triclinic Ba4CoFeN4 in P-1 by DFT-r2SCAN => volume 22 Å³/atom
hexagonal Y2PtAs2 in P63/mmc by DFT-r2SCAN => volume 22 Å³/atom